Computed values

We ran r²SCAN+rVV10 on TiI4 adsorbed on clean Ru(0001) (slab cell with a surface area of 1.01 nm²) and found that its molecular E_ads, negative for exothermic adsorption is -5.65 eV.
When an isolated F adatom on the bare GaN(10-10) surface is calculated with r²SCAN+rVV10, the nearest-neighbour distance to Ga at the preferred adsorption site is 1.76 Å, the Δz from the clean surface's topmost atom, at the most stable binding site is 1.77 Å, the Bader partial charge at the energetically preferred site is -0.75 e and the absolute Hirshfeld spin moment of the adatom at its most stable site is 0.01 μB.